Compound, Space group, Functional, Remark, Mixing enthalpy with respect to P-6m2 CoNi and P-6m2 CoFe [meV atom⁻¹]
Co4Fe3Ni, "P-6m2, No. 187", SevenNet-l3i5 (machine-learned potential), doubtful: the cell and its end members may not have kept one structure, 21.38